Computed values

With RPBE at r2SCAN's lattice, we obtain for C on Si's site next to Zr on Si's site in α-quartz SiO2 in P3221 (charge 0, C1 symmetry) (remark: the structure may be metastable in r2SCAN) an average C–O bond length over 3 bonds to the defect C of 1.392 Å.